Mg16PdTi15O48 (R3, rhombohedral) by r2SCAN => magnetization M 0.0 μB per atom
Hf9Ta7N24 (P-1, triclinic) by r2SCAN => shear modulus 123 GPa, tensile modulus 317 GPa
GaGe2Sb (I-42d, tetragonal) by r²SCAN+rVV10 => density 5.44 g/cm³, decomposition energy (negative if stable) 111 meV per atom, cohesive energy E_c 3.48 eV/atom
Hf3Si3As2Te (Pnma) by r2SCAN => magnetization M 0.0 μB per atom